{"formula": "HfF4(-111)", "case": "reaction Hf(C2H5)3* + F* + Zn(C2H5)2(g) → Hf(C2H5)4* + ZnF(C2H5)(g) at a top Hf atom (originally bonded to 6 F), 1.78 nm² surface cell", "xc": "r2SCAN+rVV10", "remark": "not checked against measurements", "reaction energy of the ligand's uptake [eV]": 1.71}
{"formula": "HfF4(100)", "case": "reaction Hf* + F* + NH3(g) → Hf(NH2)* + HF(g) at a top Hf atom (originally bonded to 6 F), 1.52 nm² surface cell", "xc": "r2SCAN+rVV10", "remark": "not checked against measurements", "reaction energy of the ligand's uptake [eV]": 0.76}
{"formula": "β-ZrF4(100) plus one ZrF4 formula unit", "case": "reaction Zr(dmae)* + F* + Hdmae(g) → Zr(dmae)2* + HF(g) (dmae = 2-dimethylaminoethoxide) at the added Zr atom (originally bonded to 6 F), 1.54 nm² surface cell", "xc": "HSE06-D3(BJ)//r2SCAN+rVV10", "remark": "not checked against measurements", "reaction energy of the ligand's uptake [eV]": -0.53}
{"formula": "fluorinated α-Al2O3(0001), with 10.2 F per nm²", "case": "reaction Al(NMe2)* + F* + Ga(NMe2)3(g) → Al(NMe2)2* + GaF(NMe2)2(g) at a top Al atom (originally bonded to 3 F and 3 O), in a rebuilt form of the surface, 1.37 nm² cell", "xc": "r2SCAN+rVV10", "remark": "not checked against measurements; the surface has many rebuilt forms, and lower ones may exist", "reaction energy of the ligand's uptake [eV]": -0.48}
{"formula": "fluorinated (-111) facet of m-HfO2 carrying 18.3 F per square nanometre", "case": "reaction Hf(Me2amd)* + F* + H(Me2amd)(g) → Hf(Me2amd)2* + HF(g) (Me2amd = N,N'-dimethylacetamidinate) at a top Hf atom (originally bonded to 6 F; already out on the surface, 6.3 Å from its lattice site), reconstructed surface, 1.31 nm² cell", "xc": "HSE06-D3(BJ)//r2SCAN+rVV10", "remark": "not checked against measurements; includes a rearrangement of the surface; the surface has many rebuilt forms, and lower ones may exist; the surface is metastable, as it has a lower form", "reaction energy of the ligand's uptake [eV]": -0.84}
{"formula": "SrF2(111)", "case": "reaction Sr* + F* + CF3COOH(g) → Sr(CF3COO)* + HF(g) at a top Sr atom (originally bonded to 7 F), 1.29 nm² surface cell", "xc": "r2SCAN+rVV10", "remark": "not checked against measurements", "reaction energy of the ligand's uptake [eV]": -0.14}
{"formula": "CaF2(111)", "case": "reaction CaH* + F* + H2(g) → CaH2* + HF(g) at a top Ca atom (originally bonded to 7 F), 1.52 nm² cell", "xc": "ωB97M-V//r2SCAN+rVV10", "remark": "not checked against measurements", "reaction energy of the ligand's uptake [eV]": 2.43}
{"formula": "ScF3(100) at its fivefold site", "case": "reaction Sc(dmae)* + F* + Hdmae(g) → Sc(dmae)2* + HF(g) (dmae = 2-dimethylaminoethoxide) at a top Sc atom (originally bonded to 5 F), 1.62 nm² surface cell", "xc": "rev-vdW-DF2//r2SCAN+rVV10", "remark": "not checked against measurements; a state may be metastable; includes a rearrangement of the surface", "reaction energy of the ligand's uptake [eV]": -0.31}
{"formula": "alpha-PdCl2(110)", "case": "reaction Pd(CH3CN)* + CH3CN(g) → Pd(CH3CN)2* at a top Pd atom (originally bonded to 4 Cl), 1.55 nm² surface cell", "xc": "r2SCAN+rVV10", "remark": "not checked against measurements; a state may be metastable", "reaction energy of the ligand's uptake [eV]": -0.74}
{"formula": "MgCl2(10-14)", "case": "reaction Mg(tfac)* + Cl* + Htfac(g) → Mg(tfac)2* + HCl(g) (tfac = trifluoroacetylacetonate) at a top Mg atom (originally bonded to 5 Cl), 1.56 nm² surface cell", "xc": "ωB97M-V//r2SCAN+rVV10", "remark": "not checked against measurements", "reaction energy of the ligand's uptake [eV]": -0.30}
{"formula": "α-AlF3(01-12) with one extra AlF3 formula unit", "case": "reaction Al(tfac)* + F* + Htfac(g) → Al(tfac)2* + HF(g) (tfac = trifluoroacetylacetonate) at the added Al atom (originally bonded to 5 F), 1.92 nm² surface cell", "xc": "r2SCAN+rVV10", "remark": "not checked against measurements; a state may be metastable", "reaction energy of the ligand's uptake [eV]": -1.08}
{"formula": "rutile SnO2(110) fluorinated to a coverage of 9.3 F atoms/nm²", "case": "reaction Sn(CH3)2* + F* + Al(CH3)3(g) → Sn(CH3)3* + AlF(CH3)2(g) at a top Sn atom (originally bonded to 5 O and 1 F), 1.29 nm² surface cell", "xc": "RPBE//r2SCAN+rVV10", "remark": "not checked against measurements; a state may be metastable; sensitive to the slab's thickness", "reaction energy of the ligand's uptake [eV]": -1.04}
{"formula": "GaF3(01-12) with an extra GaF3 formula unit", "case": "reaction Ga* + F* + SiBr4(g) → GaBr* + SiFBr3(g) at the added Ga atom (originally bonded to 6 F), 2.01 nm² surface cell", "xc": "RPBE//r2SCAN+rVV10", "remark": "not checked against measurements", "reaction energy of the ligand's uptake [eV]": -0.93}
{"formula": "MnCl2(10-14)", "case": "reaction Mn(PEt3)* + PEt3(g) → Mn(PEt3)2* at a top Mn atom (originally bonded to 5 Cl), 1.58 nm² surface cell", "xc": "ωB97M-V//r2SCAN+rVV10", "remark": "not checked against measurements; a state may be metastable", "reaction energy of the ligand's uptake [eV]": -0.47}
{"formula": "bare β-Ga2O3(010)", "case": "reaction Ga* + Htfac(g) → Ga(tfac)* + H* (on O) (tfac = trifluoroacetylacetonate) at a top Ga atom (originally bonded to 3 O), 1.37 nm² cell", "xc": "HSE06-D3(BJ)//r2SCAN+rVV10", "remark": "not checked against measurements; a state may be metastable; the surface is metastable, as it has a lower form", "reaction energy of the ligand's uptake [eV]": -3.57}
{"formula": "bare bixbyite Sc2O3(111)", "case": "reaction Sc(hfac)* + Hhfac(g) → Sc(hfac)2* + H* (on O) at a top Sc atom (originally bonded to 5 O), 1.67 nm² cell", "xc": "r2SCAN+rVV10", "remark": "not checked against measurements; a state may be metastable", "reaction energy of the ligand's uptake [eV]": -2.04}
{"formula": "(100)-oriented NiO with a clean surface", "case": "reaction NiCl2* + CO(g) → NiCl2(CO)* at a top Ni atom (originally bonded to 5 O), 1.38 nm² surface cell", "xc": "r2SCAN+rVV10", "remark": "not checked against measurements; a state may be metastable", "reaction energy of the ligand's uptake [eV]": -0.83}
{"formula": "MgF2(110)", "case": "reaction Mg(dmae)* + F* + Hdmae(g) → Mg(dmae)2* + HF(g) (dmae = 2-dimethylaminoethoxide) at a top Mg atom (originally bonded to 5 F), 1.58 nm² surface cell", "xc": "r2SCAN+rVV10", "remark": "not checked against measurements; a state may be metastable", "reaction energy of the ligand's uptake [eV]": 0.16}
{"formula": "(100)-oriented MgO with a clean surface", "case": "reaction MgCl2* + PEt3(g) → MgCl2(PEt3)* at a top Mg atom (originally bonded to 5 O), 1.41 nm² surface cell", "xc": "RPBE//r2SCAN+rVV10", "remark": "not checked against measurements; a state may be metastable", "reaction energy of the ligand's uptake [eV]": 0.31}
{"formula": "amorphous-phase HfOF2", "case": "reaction Hf(NMe2)* + F* + Ga(NMe2)3(g) → Hf(NMe2)2* + GaF(NMe2)2(g) at a top Hf atom (originally bonded to 6 F), 1.39 nm² surface cell", "xc": "RPBE//r2SCAN+rVV10", "remark": "not checked against measurements; one site of one small amorphous model", "reaction energy of the ligand's uptake [eV]": 0.81}
{"formula": "clean hexagonal La2O3(0001) surface", "case": "reaction LaCl3* + CO(g) → LaCl3(CO)* at a top La atom (originally bonded to 6 O), 1.20 nm² surface cell", "xc": "rev-vdW-DF2//r2SCAN+rVV10", "remark": "not checked against measurements; a state may be metastable", "reaction energy of the ligand's uptake [eV]": -0.04}
{"formula": "δ-ZnCl2(100) surface", "case": "reaction Zn* + PEt3(g) → Zn(PEt3)* at a top Zn atom (originally bonded to 4 Cl), 1.82 nm² surface cell", "xc": "ωB97M-V//r2SCAN+rVV10", "remark": "not checked against measurements", "reaction energy of the ligand's uptake [eV]": -1.29}
{"formula": "InF3(01-12)", "case": "reaction In(acnac)2* + F* + Hacnac(g) → In(acnac)3* + HF(g) (acnac = 4-iminopent-2-en-2-olate) at a top In atom (originally bonded to 6 F), 1.17 nm² cell", "xc": "rev-vdW-DF2//r2SCAN+rVV10", "remark": "not checked against measurements; a state may be metastable; crowded by its periodic images", "reaction energy of the ligand's uptake [eV]": 0.65}
{"formula": "SnF4(001)", "case": "reaction Sn(CH3CN)* + CH3CN(g) → Sn(CH3CN)2* at a top Sn atom (originally bonded to 6 F), 1.65 nm² surface cell", "xc": "RPBE//r2SCAN+rVV10", "remark": "not checked against measurements; a state may be metastable", "reaction energy of the ligand's uptake [eV]": 0.26}